First-principles data

Lu4Ir7Ge6 (Im-3m, no. 229), 193Ir Mössbauer spectroscopy
functional: r2SCAN
⟨δ⟩ relative to Ir metal: -0.25 mm/s

Ta5NbMn4 (P4/mmm, no. 123)
functional: r2SCAN
real part of the dielectric function at 633 nm: 9.8
imaginary relative permittivity (2nk) at 633 nm: 31

K7O2BrCl2 (I4/mmm, no. 139)
functional: r2SCAN+rVV10
energy separation ΔE to the next valence band: 0.00 eV

Au4InBi (Cmcm, no. 63)
functional: r2SCAN
cell volume per atom: 21.1 A^3/atom